Computed values

Within r2SCAN meta-GGA, ZnMoN<sub>2</sub> (P6<sub>3</sub>/mmc, No. 194) is found to have a hole effective mass m<sub>h</sub>* harmonically averaged over directions of 0.795 m₀.
Within DFT (PBEsol), Cu2ZnSiS2Se2 (Fmm2) is found to have a hole effective mass m<sub>h</sub>* harmonically averaged over directions of 0.339 m₀, a polycrystalline shear modulus in the Voigt-Reuss-Hill approximation of 33.40 GPa, a VRH Young's modulus of 88.23 GPa, a ν (Hill average) of 0.321 and a speed of sound (longitudinal, polycrystalline) of 5.124 km s⁻¹.
Within BEEF-vdW, LiHfIrGe (F-43m, No. 216) is found to have a hole effective mass m<sub>h</sub>* harmonically averaged over directions of 0.642 m₀, a polycrystalline shear modulus in the Voigt-Reuss-Hill approximation of 68.20 GPa, a VRH Young's modulus of 177.8 GPa, an elastic stiffness c11 of 201.0 GPa and an elastic stiffness c12 of 126.0 GPa.
LiBeAs (P6<sub>3</sub>mc, No. 186) was studied in AM05, where its hole effective mass m<sub>h</sub>* harmonically averaged over directions equals 0.227 m₀.
In2Al3As3Sb2 (Imm2) was studied in AM05, where its hole effective mass m<sub>h</sub>* harmonically averaged over directions equals 0.105 m₀.
Ba<sub>5</sub>SrB<sub>2</sub>P<sub>2</sub>O<sub>6</sub> (P-6m2, No. 187) was studied in DFT (PBEsol) (remark: doubtful), where its hole effective mass m<sub>h</sub>* harmonically averaged over directions equals 0.806 m₀.
Ag<sub>2</sub>CuNbTe<sub>4</sub> (P-42m, No. 111) was studied in r2SCAN meta-GGA, where its hole effective mass m<sub>h</sub>* harmonically averaged over directions equals 0.596 m₀.
Within DFT (PBEsol), Sb2Ga2S5Se (C2) is found to have a hole effective mass m<sub>h</sub>* harmonically averaged over directions of 0.688 m₀, a polycrystalline shear modulus in the Voigt-Reuss-Hill approximation of 14.30 GPa, a VRH Young's modulus of 37.55 GPa, a ν (Hill average) of 0.313 and a speed of sound (longitudinal, polycrystalline) of 3.519 km s⁻¹.
Within DFT (PBEsol), BeAu<sub>2</sub>SiTe<sub>4</sub> (I-4, No. 82) (remark: doubtful: the gap is so narrow that the bands may be inverted) is found to have a hole effective mass m<sub>h</sub>* harmonically averaged over directions of 0.070 m₀.
Ti<sub>2</sub>Sn<sub>2</sub>TeS<sub>3</sub>Se<sub>4</sub> (P1, No. 1) was studied in optB86b-vdW (remark: doubtful), where its hole effective mass m<sub>h</sub>* harmonically averaged over directions equals 0.782 m₀.
ScKTe<sub>2</sub> (P-3m1, No. 164) was studied in r2SCAN meta-GGA, where its hole effective mass m<sub>h</sub>* harmonically averaged over directions equals 0.311 m₀.
B<sub>5</sub>As<sub>2</sub>P<sub>3</sub> (R3m, No. 160) was studied in DFT (PBEsol), where its hole effective mass m<sub>h</sub>* harmonically averaged over directions equals 0.275 m₀, its polycrystalline shear modulus in the Voigt-Reuss-Hill approximation equals 147.5 GPa, its VRH Young's modulus equals 337.1 GPa, its elastic stiffness c11 equals 367.2 GPa and its elastic stiffness c12 equals 60.75 GPa.
Within DFT-LDA, TlPS2Se2 (P1) (remark: doubtful) is found to have a hole effective mass m<sub>h</sub>* harmonically averaged over directions of 0.516 m₀.
Within r2SCAN meta-GGA, Sr<sub>2</sub>Hf<sub>2</sub>ZrO<sub>8</sub> (C2/m, No. 12) is found to have a hole effective mass m<sub>h</sub>* harmonically averaged over directions of 2.485 m₀, a largest normal-mode wavenumber at the simulation cell's Brillouin-zone center of 653.2 cm^-1 and a mixing enthalpy with respect to C2/m Sr<sub>2</sub>Hf<sub>3</sub>O<sub>8</sub> and C2/m Sr<sub>2</sub>Zr<sub>3</sub>O<sub>8</sub> of 2.504 meV per atom.
Within TASK, Na<sub>3</sub>TiF<sub>7</sub> (R3m, No. 160) (remark: doubtful) is found to have a hole effective mass m<sub>h</sub>* harmonically averaged over directions of 4.033 m₀.
Within WC, Mg<sub>4</sub>ZnO<sub>5</sub> (Immm, No. 71) is found to have a hole effective mass m<sub>h</sub>* harmonically averaged over directions of 2.190 m₀, a polycrystalline shear modulus in the Voigt-Reuss-Hill approximation of 111.4 GPa, a VRH Young's modulus of 268.3 GPa, a ν (Hill average) of 0.204 and a speed of sound (longitudinal, polycrystalline) of 8.439 km s⁻¹.